Simulation summary

MS2 gives a CdMgS2(010) slab [Pmmn] (thickness t = 13.2 Å) (remark: doubtful: it includes the strain energy of another functional's geometry) a surface energy σ of 0.43 J/m².
LDA predicts that BaSrAg2Sb2Se6 [Pm] has a cell volume per atom of 25.5 Å^3/atom.
r2SCAN gives Cr_{Rh} in B2 InRh (1 out of 16) a cell parameter a of 3.211 Å, an average distance from the dopant site to its 8 nearest neighbors of 2.829 Å and a change in average atomic volume of 0.676 %.
r²SCAN+rVV10 predicts that a Co6NbTi5(001) slab [Immm] (thickness t = 11.7 Å) has a workfunction of 4.33 eV.